Calculated properties

[Ir(H2O)6]³⁺(aq) + C2H3O2⁻(aq) ⇌ [Ir(C2H3O2)(H2O)5]²⁺(aq) + H2O, ligand, in any protonation state: acetate; r2SCAN-D4/SMD//B3LYP-D4 with 12 explicit outer waters (remark: the same calculation in ωB97M-V/SMD missed its lab check; the method's mean absolute error on like measurements is 2.9 log units); log K for binding at 25 °C: 6.6
missing O atom near the interface of amorphous Y2O3 with amorphous SiO2, 1.3 Å into the amorphous SiO2 from interface 1, at a site bonded to 2 Si + 1 Y, Fermi level at the VBM of amorphous Y2O3, against O2 molecules; DFT-HSE06 (remark: one site in one model; includes a wider rearrangement of the stack; not converged with the cell's size; not checked against measurements); formation energy of the defect with charge q = +2: 1.02 eV; formation energy of the defect with charge q = +1: 3.84 eV
aqueous acid attack by H3O⁺ on cluster-modeled TiO2 (Ti(OH)3-OTi(OH)3) with hydrolytic Ti-O bond rupture, 3 further explicit waters, etchant at 1 mol/L, hydrolysis; ωB97M-V/SMD//B3LYP-D4 (remark: this method missed its lab check; the metal has fewer neighbors than in many solids, so may react far more easily than its film; the metal may hold too few waters; ωB97M-V's barriers on metals are below measured ones; forms with a further bridge, which can be much lower, were left out); contribution of the gas-phase electronic energy to Δ‡G at T = 25 °C: 105.3 kJ/mol; continuum solvation contribution to ΔG‡ at 25 °C: -69.3 kJ/mol; ZPE contribution to ΔG‡ at 25 °C: 2.4 kJ/mol; thermal enthalpy part of the Gibbs energy barrier at 25 °C: -1.5 kJ/mol; −TΔ‡S (25 °C): 2.8 kJ/mol
gaseous Cu(nacnac)(C2H4), name: (N,N'-dimethyl-2,4-pentanediiminato)(ethylene)copper; B2GP-PLYP-D3(BJ)//ωB97X-D3(BJ) (remark: not checked against measurements; the ion is at best metastable); adiabatic electron affinity (anion optimises to a rearranged structure): -0.94 eV; VDE (rearranged anion): 1.37 eV
reaction Mo(CH2CHCH2)Cp(CO)2* → MoCp(CO)2* + CH2CHCH2* on Mo(321); optB88-vdW//rev-vdW-DF2 (remark: the same calculation in rev-vdW-DF2 missed its lab check; DFT didn't follow the whole path); energy of the activated complex relative to the reactant in the gas phase: -4.58 eV
In-Ga-Zn oxide (amorphous, 1:1:2 metal atomic ratio), Ga atom (bonded to 4 O; 3.42 Å from the defect) at interstitial H (charge -1; as H on metal; nearest metals Zn at 1.6 Å, In at 1.9 Å, Ga at 2.5 Å, Ga at 3.0 Å and Ga at 3.4 Å); DFT-r2SCAN (remark: not checked against measurements; a learned potential made the glass; usually not the lowest form at this charge; includes a lasting rearrangement of the glass; without the cell's charged background, about 0.2 eV higher per unit of positive charge; with the core hole its sign may differ); ΔEB(Ga 1s, initial state) with respect to the pristine-film Ga average: -0.10 eV; initial-state Ga 1s core-level shift (CLS) from the same atom's binding energy in the pristine structure: 0.06 eV
an O vacancy near the interface of amorphous SiO2 on β-Ga2O3(-201), 0.9 Å into the β-Ga2O3 from interface 2, at a site bonded to 3 Ga; DFT-HSE06 (remark: one site in one model; a metastable level; this method missed its lab check; includes rebonding); vertical level above valence band of β-Ga2O3 (charge +1 to 0): 3.59 eV; E(q = 0, geometry of q = +1) − E(q = 0, relaxed geometry): 1.68 eV; vertical level above valence band of β-Ga2O3 (charge 0 to +1): 0.64 eV; E(q = +1, geometry of q = 0) − E(q = +1, relaxed geometry): 1.27 eV; configuration-coordinate difference ΔQ between the +1 and 0 charge states: 5.3 amu^½ Å
AlN, Ga_Al–S_N pair, charge 0, spin 1/2, about Cs symmetry, nucleus: Ga with 3 N at 1.96 to 1.97 Å, 1 S at 2.36 Å and 1 Al at 2.63 Å, part of the defect and with the most spin; r2SCAN on HSE06 geometries (remark: the isotropic part lacks core polarization; in a test radical the isotropic part was over 25% off the all-electron value); A_iso(⁶⁹Ga): 1406 MHz; axial hyperfine coupling constant b of ⁶⁹Ga (with A∥ = a + 2b): 78.1 MHz
F interstitial at the coincidence interface between tetragonal MoSi2(110) and N-terminated TaN(0001) (WC structure), one solute atom per 0.71 nm², matched at 4:9 surface cells, rotated by 0.1°, TaN strained by 2.8% and 2.5%; RPBE (remark: not checked against measurements; an idealized interface, with no sites tried inside the TaN); minimum segregation energy over all sites, referenced to an interstitial site in bulk MoSi2 (negative = attractive): -4.78 eV
ligand redistribution Nb(CH3)3Cl2(g) + BH3(g) → NbH(CH3)2Cl2(g) + BH2CH3(g); ωB97M-V//ωB97X-D3(BJ) (remark: not checked against measurements; part of the path wasn't followed, so the barrier may be higher); enthalpy of the singlet transition state relative to the separated reactants at 298 K: 18.0 kJ/mol
cubic GaSb (space group F-43m), iron on the gallium sublattice at the Ga-core 90° Shockley partial dislocation, Burgers vector 1/6⟨112⟩, line along ⟨110⟩, glide plane (111), core structure: glide set, with the double-period reconstruction, one defect per 17.3 Å of line; DFT-r2SCAN (remark: not checked against measurements; includes the potential of a charged line, which depends on the cell); 0/-1 charge-state transition energy at the dislocation core, referenced to the bulk valence band edge: 0.20 eV
non-crystalline Ga2O3, reaction Ga-O + HCl → Ga-Cl + H-O of one molecule with one Ga-O bond, at one 1.85 Å bond picked as typical, with the attacked Ga bonded to 4 O, and the leaving O to 3 Ga at angles of 113° and 130° to the bond, in the product; r2SCAN+rVV10 (remark: a learned potential made the glass; other bonds change too; the molecule falls apart with no barrier; the attacked bond doesn't fully break); Bader atomic charge Q of the attacked gallium centre: 1.92 e; QTAIM charge of the leaving O atom: -1.29 e; net atomic charge of the molecule's Cl from Bader analysis: -0.62 e; AIM charge on the hydrogen atom being transferred: 0.63 e